Calculated properties

r2SCAN meta-GGA predicts that MnFeCo$_4$Ni$_2$ (P3m1) has an average DOS within approximately ±0.2 eV of the Fermi level of 0.659 states/eV per atom, a near-E$_F$ spin polarization of -53.05 % and a largest atomic spin magnetic moment of 3.065 Bohr magnetons.
DFT (PBE) gives body-centered cubic Na (pressure: 2 GPa) an average DOS within approximately ±0.2 eV of the Fermi level of 0.415 states/eV per atom, a Fermi-surface average of v$_F$ of 11.20 10⁵ m/s, an unscreened plasma energy averaged over polarisation directions of 6.519 eV and a directionally averaged resistivity–mean free path product of 12.52 10⁻¹⁶ Ω m². As measured, Na (Im-3m) at ambient pressure has a plasma energy of 5.91 eV (from optical plasma edge, core polarisation neglected).